When a surface Mg atom (bonded to 4 O, and to 2 F of the adsorbate; level with the adsorbate-free surface's top heavy atom) beside the adsorbed product of the step WF6 → WF5* + F* on bare MgO(100) (coverage 0.71 per nm²) is calculated with HSE06 ΔSCF on r²SCAN+rVV10 geometries (remark: its lab check passed, but had no case like this; its calibration, in a metal, may not carry over; the product may have lower forms), the core-level Mg 2p3/2 binding energy (from the vacuum level of the adsorbate-free surface, calibrated to one measured line) is 53.85 eV.
We ran HSE06 ΔSCF on r²SCAN geometries on an O atom (neighbours Zn at 1.90 Å (which has 4 O), Zn at 1.95 Å (4 O), In at 2.08 Å (5 O), Zn at 2.15 Å (3 O); 3.63 Å from the defect) at an O vacancy with one H 4.3 Å away (charge +1; as H on metal; the missing O was bonded to 2 In and 1 Ga; the metals nearest to the vacant site are Ga at 1.9 Å, In at 2.4 Å, In at 2.9 Å, Zn at 3.3 Å and Zn at 4.0 Å) in amorphous InGaZnO4 of low density (4.75 g/cm³) (remark: not checked against measurements; a learned potential made the glass; without the cell's charged background, about 0.2 eV higher per unit of positive charge) and found that its core-level O 1s binding-energy shift (relative to its element's mean in the defect-free film) is -0.23 eV.